Calculated properties

compound	space group	system	functional	remark	result
ordered Hf0.5Zr0.5O2	P21	Ag_{i} center, an ordered alloy, in the growth that favours it most, with chemical potentials relative to the elements of 0 eV for Ag	r2SCAN with HSE06 band edges	a lower state may be missing; the guest may have taken a host atom's site; not checked against measurements	defect formation energy at the valence band maximum (q = -1) 11.28 eV
HCOOH* → CHOH* + O* on Mo(110) already carrying 1.8 × 10¹⁴ CH2CHCHCH2/cm²	-	1.12 nm² cell	harmonic transition-state theory on rev-vdW-DF2	this method missed its lab check on clean surfaces' barriers; the layer has a lower arrangement that the search missed; the barrier may be too high, as the path starts above the reactants' lowest state	log10 of the forward rate constant in s⁻¹ at 200 °C 9.0; log10 of the forward rate constant in s⁻¹ at 300 °C 9.8; log10 of the forward rate constant in s⁻¹ at 400 °C 10.3; log10 of the reverse reaction rate per site in s⁻¹ at unit coverages and 300 °C -2.6
the reaction AlH3(N(CH3)3)* → AlH2(N(CH3)3)* + H* on Al-terminated Al3Ta(110) precovered with 17.9 Ta per nm²	-	1.4 nm² cell	harmonic transition-state theory on RPBE//rev-vdW-DF2	a bond is so stretched that an adsorbate may be little more than its pieces; an adsorbed state may be short-lived; it may split as it lands; no saddle, as the path falls straight to the products; may be too fast, as any rise to the separated fragments isn't counted	log10 of the forward rate constant in s⁻¹ at 200 °C 12.1; log10 of the forward rate constant in s⁻¹ at 300 °C 12.3; log10 of the forward rate constant in s⁻¹ at 400 °C 12.4
2H-WS2	P63/mmc	C_{S}–N_{S}, 2H polytype, at the measured lattice, charge -1, C3v symmetry, local vibrational mode: the highest of 4, 2-fold degenerate	r2SCAN	-	harmonic vibrational frequency 755 cm-1; harmonic vibrational frequency ω calculated with the smaller number of displacements used for comparing DFT functionals 757 cm-1; harmonic LVM frequency (defect carbon as ¹³C instead of ¹²C) 726 cm-1
reaction HF* → F* + H* on Si-terminated PtSi(011) (axes b < a < c) precovered with 5.7 F per nm²	-	1.58 nm² cell	r2SCAN+rVV10//rev-vdW-DF2	the same calculation in rev-vdW-DF2 missed its lab check on clean surfaces' barriers; the surface itself rearranges; the layer rearranges into a lower form than its reference; an adsorbed state may be short-lived; counts from the reactant's rearranged layer; the top may be too high, as its layer is in a higher form than the reactant's	Ea,rev (from separately adsorbed products) 1.77 eV
Si3Ge:Sb (P-4m2, [Sb] = 1.9×10²⁰ cm⁻³, 1.56% of Ge sites)	-	ordered alloy, periodic array of neutral dopants, at the undoped r2SCAN lattice, no spin-orbit coupling	r2SCAN	not checked against measurements; the sampled k-points may miss some valleys	electron Fermi energy referenced to the conduction band edge 0.233 eV
W	Pm-3n	Sc solute	r2SCAN	this method missed its lab check on differences between solutes	equilibrium vacancy-mechanism diffusion activation energy Q, measured from its lowest-energy site 6.67 eV
GaAs	-	B_{Ga}–V_{As}, net spin 0 μB at charge +3 and 1 μB at charge +2	r2SCAN + one-dimensional multiphonon theory with HSE06 coupling	one charge is never the lowest (negative U); such values missed their lab check badly, and real capture can be far faster	direct multiphonon hole capture cross-section at room temperature, charge state +2 2.1e-19 cm²